According to DFT (r2SCAN), the vanadium chromium boride V11CrB8 in P2/m, monoclinic has a reflectance (λ = 450 nm) of 52 %, a reflectance (λ = 550 nm) of 52 %, a reflectance (λ = 633 nm) of 55 % and a reflectance (λ = 650 nm) of 55 %.
According to DFT (r2SCAN), TiTa4W in C2/m has a CIE L* of 74, a CIE a* of 4, a CIELAB b* of 1 and a C* of 4.
At the DFT (r2SCAN) level, NbCoAl2 in P4/mmm shows a Nb 4d electron count per atom (filled states) of 4.4, a centre of gravity of the occupied Nb 4d states with respect to the Fermi energy of -2.23 eV, a Co 3d electron count per atom (filled states) of 8.1, a centre of gravity of the occupied Co 3d states with respect to the Fermi energy of -1.96 eV, an Al 3p electron count per atom (filled states) of 2.2 and a centre of gravity of the occupied Al 3p states with respect to the Fermi energy of -3.84 eV.
At the r2SCAN+rVV10 level, C8H20AlNO in P-1, triclinic shows an energy separation ΔE to the next valence band of 0.01 eV.
At the r2SCAN+U level, double perovskite Mn2NdBaO6 shows a reflectance (λ = 450 nm) of 8 %, a reflectance (λ = 550 nm) of 15 %, a reflectance (λ = 633 nm) of 21 % and a reflectance (λ = 650 nm) of 21 %.
According to DFT (r2SCAN), Pd7InBi2Sb2 in C2/m has a Sb 5p electron count per atom (filled states) of 3.2 and a centre of gravity of the occupied Sb 5p states with respect to the Fermi energy of -3.36 eV.
According to r2SCAN+rVV10, the sodium thallium lanthanum bromide Na2TlLaBr6 in R3, rhombohedral has an energy separation ΔE to the next valence band of 0.61 eV.
At the DFT (r2SCAN) level, the silver gold niobium selenide AgAuNb2Se4 in P-3m1, trigonal shows an Ag-4d N(E_F) per eV per Ag atom of 0.010, an Au-5d N(E_F) per eV per Au atom of 0.014, a Nb-4d N(E_F) per eV per Nb atom of 0.34 and a Se-4p N(E_F) per eV per Se atom of 0.033.
At the DFT (r2SCAN) level, W3B in Cmcm shows an average volume per atom of 13.3 A^3/atom.
At the DFT (r2SCAN) level, the lithium manganese titanium selenide Li3MnTi2Se6 in P-1, triclinic shows a formation energy relative to the convex hull of 17 meV per atom, a crystal binding energy relative to isolated atoms of 4.01 eV/atom and a mass density of 4.63 g/cm^3.
At the DFT (r2SCAN) level, the zirconium palladium aluminum antimonide Zr2Pd2AlSb in I-42d, tetragonal shows an incompressibility of 128 GPa.
At the DFT (r2SCAN) level, intermetallic Ba4ZnSn in C2/c, monoclinic shows a DOS at E_F with SOC of 0.45 per eV per atom.
According to DFT (r2SCAN), CsNdF4 in P4/mmm has a closest Nd–F contact distance of 2.40 Å and a closest Cs–F contact distance of 2.98 Å.
At the r2SCAN+rVV10 level, the lanthanum copper telluride La4CuTe3 in Cmmm, orthorhombic shows a plasma frequency of 2.13 eV, a v_F,rms of 3.08 ×10⁵ m/s, an electrical resistivity times electron MFP of 36.3 ×10⁻¹⁶ Ω m², an ω_p,min of 1.69 eV, an ω_p,max of 2.62 eV and a product of resistivity and electron mean free path along the most favourable axis of 25.7 ×10⁻¹⁶ Ω m².
At the DFT (r2SCAN) level, intermetallic Ca5CuAg2 in Pbam, orthorhombic shows a CIE L* of 89, a CIE a* of -2, a CIELAB b* of 8 and a C* of 8.
At the DFT (r2SCAN) level, intermetallic Zr3Fe8Al in P3m1, trigonal shows a mean Zr Bader volume of 14.2 Å^3, a mean Fe Bader volume of 14.6 Å^3 and a mean Al Bader volume of 13.0 Å^3.
According to DFT (r2SCAN), Ca2Pt2Ag in Immm has a λ_dip (reflectance) of 690 nm and a dip reflectivity R_dip of 43 %.
According to r2SCAN+rVV10, RbNpS3 in Pm-3m has a centre of gravity of the occupied S 3p states with respect to the Fermi energy of -2.29 eV.
According to r2SCAN+rVV10, the rubidium thallium osmium chloride RbTlOsCl6 in C2, monoclinic has a valence-band hole effective mass at an angle of 24° to the reciprocal axis c* of 32 m₀.
According to r2SCAN+rVV10, SbF5 in C2/c, monoclinic has a formation energy relative to the convex hull of 10 meV per atom, a crystal binding energy relative to isolated atoms of 3.63 eV/atom, a mass density of 4.35 g/cm^3 and a SOC-corrected formation energy of -2.421 eV/atom.
At the DFT (r2SCAN) level, the nickel gallium selenide Ni6GaSe2 in I4mm, tetragonal shows a K of 131 GPa.
At the DFT (r2SCAN) level, perovskite-type Rh3ErB shows an interband contribution to ε_2 at 0.5 eV of 18, an interband contribution to ε_2 at 0.75 eV of 13, an interband contribution to ε_2 at 1 eV of 13, an interband contribution to ε_2 at 1.25 eV of 16, an interband contribution to ε_2 at 1.5 eV of 15 and an interband contribution to ε_2 at 2 eV of 27.
According to DFT (r2SCAN), In4Ti8CN3 in P-3m1, trigonal (remark: metallic, and in good metals electrons carry most of the heat) has a Pugh ratio (K/G) of 1.53, a longitudinal elastic wave velocity (v_l) of 6.49 km/s, a transverse sound velocity of 3.84 km/s, a Debye-averaged speed of sound of 4.25 km/s, a Debye temp. of 519 K and a minimum lattice contribution to the thermal conductivity of 1.3 W m⁻¹ K⁻¹.
At the DFT (r2SCAN) level, the strontium palladium germanide Sr3Pd4Ge4 in Immm, orthorhombic shows a Sr-4d N(E_F) per eV per Sr atom of 0.34, a Pd-4d N(E_F) per eV per Pd atom of 0.26, a Ge-4s N(E_F) per eV per Ge atom of 0.029 and a Ge-4p N(E_F) per eV per Ge atom of 0.56.